Calculations on P2RbSb (space group Fd-3m, #227) with SevenNet-l3i5 (machine-learned potential) yield a bulk modulus B_0 of 115 GPa. With PET-OMat-S (machine-learned potential), we obtain for CoNiSi6Ti (space group P3m1, #156) a minimum optical phonon frequency ω_min at the Γ point (imaginary modes negative) of 113.0 cm^-1. With PBEsol, we obtain for a two-dimensional (2D) nanosheet of Ge2S3Se (remark: doubtful) an EA of 5.67 eV. With HSE06, we obtain for In2GaAlP4 (space group P1) (Cm order with 54% unlike pairs) (remark: doubtful: it includes the strain energy of another functional's geometry) an energy per atom referenced to the Cm-ordered phase with 46% unlike pairs of -11.28 meV per atom. With r2SCAN, we obtain for AlAsGaP (space group Pmm2, #25) (+2.4% (010) biaxial strain, out-of-plane dimension fixed) an average electron effective mass of 0.29 m_0. With PBE, we obtain for Al2Ti (space group Fm-3m, #225) a minimum optical phonon frequency ω_min at the Γ point (imaginary modes negative) of 232.2 cm^-1. With MACE-MPA-0 (machine-learned potential), we obtain for beta-N4Sn3 a minimum optical phonon frequency ω_min at the Γ point (imaginary modes negative) of -47.48 cm^-1. Calculations on AsCaIZn (space group R3m, #160) with PW91+U yield a volume per atom of 30.9 Å3/atom. With PBE, we obtain for Ag4GaLa2Pb (space group R-3m, #166) a N(E) within ~0.2 eV of E_F of 0.315 states/eV per atom. With LDA, we obtain for Ge3N8Si3 (space group R3, #146) (remark: doubtful) a direction-averaged hole mass m_h (harmonic mean) of 1.481 m_0. Calculations on Br3Cl3Cs2Ge2 (space group Cm, #8) (shear strain of +1.5% between the [001] and [010] directions) with LDA (remark: doubtful: the gap is so narrow that the bands may be inverted) yield an average electron effective mass of 0.09 m_0. Calculations on Na3NbSe4 (space group I-43m, #217) with PBE yield a computed direct band gap of 1.286 eV. Calculations on Cd5HgTe6 (space group Cm, #8) with Stillinger-Weber (force field) yield a volume per atom of 33.9 Å3/atom. With PBE+U, we obtain for Co2NdO6Tb (space group Pmc2_1, #26) an E_form of -2.60 eV/atom. Calculations on C2SiSn (space group P6_3mc, #186) with PET-OMAD-S+D3(BJ) (machine-learned potential) yield a bulk modulus B_0 of 169 GPa. Calculations on O8Ti3Zr (space group Cm, #8) (biaxially strained by +0.8% in the (100) plane) with PET-OMat-S (machine-learned potential) yield a volume per atom of 13.1 Å3/atom.